Simulation summary

Formula & Symmetry & Method & Remark & Result \\
\hline
Hg$_5$Te$_4$S & R3m, rhombohedral & r²SCAN+rVV10 & only rough, in a semimetal & plasma frequency anisotropy ω$_p$,mid/ω$_p$,max along the principal axes 1 \\
ScAl2B6 & P6/mmm & r2SCAN & - & plasma frequency anisotropy ω$_p$,mid/ω$_p$,max along the principal axes 0.50; fraction of incident solar radiation absorbed by a flat surface 45 %; visible light transmission (VLT) at 10 nm film thickness 35 %; −Re(ε)/Im(ε) at a wavelength of 633 nm 0.00; reflectance at 633 nm 51 %; reflectance difference between polarizations at 633 nm 18 points \\